Calculated properties

Within r2SCAN+D3(BJ), Pt₂TiS₂Se₄ [P3m1] (ε_biax = -1% in the (0001) plane) is found to have a lattice constant a of 3.583 Å, a cell length c of 16.69 Å, a mass density of 7.320 g cm⁻³, an average nearest-neighbor distance ⟨d_NN⟩ of 2.465 Å, a distance from titanium to the closest atom in its first coordination shell of 2.437 Å and a maximum first-shell Ti–neighbour separation r_max of 2.582 Å.
Within TASK, AlInMgO₄ [R3m] is found to have an electron band mass of 0.39 m_0.
Sr₄AsBiO [I4mm] was studied in DFT-LDA, where its E_f equals -1.82 eV atom⁻¹.
ScAsSe3 [P21/m] was studied in HSE06 hybrid DFT, where its E_f equals -0.99 eV atom⁻¹.
ordered CsNa₁.₅Li₀.₅Sb₀.₅As₀.₅ [Pm] was studied in r2SCAN+D3(BJ), where its E_f equals -0.57 eV atom⁻¹.
BiSbTe₃ [P2/m] (at 1 GPa) was studied in PET-OMAD-S+D3(BJ) (machine-learned potential), where its lowest zone-centre optic mode frequency (negative when imaginary) equals 42.31 cm^-1.
TlLi₃ [Fm3̄m] (ε_biax = +0.5% in the (111) plane) was studied in HSE06 hybrid DFT, where its DOS near E_F (about ±0.2 eV) equals 0.341 states/eV per atom, its mean Fermi speed equals 9.771 10⁵ m/s, its energy difference ΔE with respect to the unstrained lattice equals 0.157 meV/atom and its mean biaxial stress (tension positive) equals 0.310 GPa.
KBr2 [C2/m] was studied in DFT (PBEsol), where its lattice constant a equals 8.765 Å, its lattice parameter b equals 4.906 Å, its cell length c equals 11.98 Å, its mass density equals 2.711 g cm⁻³, its average nearest-neighbor distance ⟨d_NN⟩ equals 2.900 Å and its conventional unit-cell parameter β equals 108.9 °.
B2 AlRh [Pm3̄m] was studied in SCAN, where its volume per atom equals 13.0 Å³ per atom.
Within DFT (PBEsol), CuNiMg₄ [I422] (remark: without LO-TO splitting) is found to have a highest phonon wavenumber at q = 0 (without LO–TO splitting) of 282 cm^-1.
Sn₂SrBr₅Cl [Cm] was studied in DFT (PBEsol), where its electron band mass equals 0.88 m_0.
CuSrSi [P6₃/mmc] was studied in HSE06 hybrid DFT, where its calculated bandgap equals 0.00 eV.
Within HSE06 hybrid DFT, InAgAu [F4̄3m] is found to have a DOS near E_F (about ±0.2 eV) of 0.341 states/eV per atom and a mean Fermi speed of 12.90 10⁵ m/s.
Within PET-MAD-S 1.6+D3(BJ) (machine-learned potential), GaOsNbSr [F4̄3m] (remark: without LO-TO splitting) is found to have a highest phonon wavenumber at q = 0 (without LO–TO splitting) of 224 cm^-1.
Within DFT-LDA, SnIn₂MgAs₄ [I4̄2m] (ε_biax = +1.5% in the (001) plane) (remark: without LO-TO splitting) is found to have a highest phonon wavenumber at q = 0 (without LO–TO splitting) of 287 cm^-1.
ordered Al₀.₇₅Ga₀.₂₅Te [Pm3̄m] was studied in r2SCAN meta-GGA, where its mass density equals 5.502 g cm⁻³, its average nearest-neighbor distance ⟨d_NN⟩ equals 2.922 Å, its lattice constant a equals 5.843 Å, its average nearest-neighbor distance around Ga (CN = 6) equals 2.922 Å and its average nearest-neighbor distance around Al (CN = 6) equals 2.922 Å.
Within SCAN+rVV10, Cs2AcLaSe4 [P2/m] is found to have a volume per atom of 37.0 Å³ per atom.
Within HSE06 hybrid DFT, VHfSi₂O₇ [C2] (at 4.5 GPa) is found to have a maximum first-shell Si–neighbour separation r_max of 1.627 Å and a ΔV/V of -2.640 %.
Within DFT (PBEsol), PdCoNb₄Ti₆ [I4/mmm] (ε_biax = +1% in the (110) plane) is found to have a lowest zone-centre optic mode frequency (negative when imaginary) of 66.92 cm^-1.
Within HSE06 hybrid DFT, Hg₂Zn₃CdS₅Se [Cm] (ε_biax = +2.4% in the (001) plane) is found to have a lowest zone-centre optic mode frequency (negative when imaginary) of 22.44 cm^-1.
Ge2SiC [P-4m2] was studied in r2SCAN meta-GGA, where its lattice constant a equals 3.570 Å, its cell length c equals 5.146 Å, its mass density equals 4.693 g cm⁻³, its average nearest-neighbor distance ⟨d_NN⟩ equals 2.149 Å, its distance from carbon to the closest atom in its first coordination shell equals 2.092 Å and its maximum first-shell C–neighbour separation r_max equals 2.092 Å.
Within DFT (PBEsol), ordered AlAs₀.₅P₀.₅ [P4̄m2] is found to have a calculated bandgap of 1.10 eV.
Within PET-MAD-S 1.6 (machine-learned potential), double perovskite TaLuBa₂O₆ (remark: doubtful: the cell's symmetry or starting geometry may have kept it from a lower structure; without LO-TO splitting) is found to have a highest phonon wavenumber at q = 0 (without LO–TO splitting) of 805 cm^-1.
Within r2SCAN+rVV10, GaCu₂Y₂ [Cmmm] is found to have a calculated bandgap of 0.00 eV.
Within HSE06 hybrid DFT, Ga4AlPAs4 [R3m] (-0.75% biaxial strain in the (0001) plane) is found to have a volume per atom of 22.2 Å³ per atom.
Within DFT (PBEsol), SrCaCd [P4/nmm] is found to have an E_f of -0.20 eV atom⁻¹.
Within r2SCAN meta-GGA, GaPS2Se2 [C2] is found to have an electron band mass of 0.80 m_0.
MgIr2Sn2 [P-3m1] (-0.75% biaxial strain in the (11-20) plane) was studied in PET-OMat-S (machine-learned potential), where its energy difference ΔE with respect to the unstrained lattice equals 1.535 meV/atom and its mean biaxial stress (tension positive) equals -1.682 GPa.
Mg₂CaH₆ [P4/mmm] (+2.4% (110) biaxial strain, out-of-plane dimension fixed) was studied in r2SCAN meta-GGA, where its average nearest-neighbor distance ⟨d_NN⟩ equals 1.989 Å, its distance from hydrogen to the closest atom in its first coordination shell equals 1.849 Å and its maximum first-shell H–neighbour separation r_max equals 2.138 Å.
Nb₅TaS₆ [P3̄1m] was studied in HSE06 hybrid DFT, where its E_f equals -1.04 eV atom⁻¹.
ZrPtSe2Te2 [Pm] was studied in rev-vdW-DF2, where its DOS near E_F (about ±0.4 eV) equals 0.231 states/eV per atom.
Within DFT (PBEsol), Ag₂BaSi₂ [I4/mmm] (remark: without LO-TO splitting) is found to have a highest phonon wavenumber at q = 0 (without LO–TO splitting) of 348 cm^-1.